1. ZrSSe (space group P2/m), sheet, 4 layers: r2SCAN+D3(BJ) hole mass (harmonic mean over directions) 0.222 m_e
2. ordered AgSe$_{0.5}$S$_{1.5}$ (space group No. 9): MS1 hole mass (harmonic mean over directions) 0.944 m_e
3. MgBiS$_{2}$Br (space group No. 12): r2SCAN hole mass (harmonic mean over directions) 1.445 m_e
4. LaAlS$_{3}$ (space group No. 167): WC hole mass (harmonic mean over directions) 0.452 m_e, highest zone-centre vibration of the computed cell 394.3 cm⁻¹
5. Ga2SeS (space group Pm): PBEsol+D3(BJ) hole mass (harmonic mean over directions) 0.346 m_e
6. orthorhombic BaSrZnP₂ (space group Cmc2₁): r2SCAN hole mass (harmonic mean over directions) 0.377 m_e
7. Sn$_{2}$ZrF$_{8}$ (space group No. 12): r2SCAN+rVV10 hole mass (harmonic mean over directions) 1.180 m_e
8. In$_{3}$Bi$_{2}$SbS$_{6}$ (space group No. 8): vdW-DF2 hole mass (harmonic mean over directions) 0.776 m_e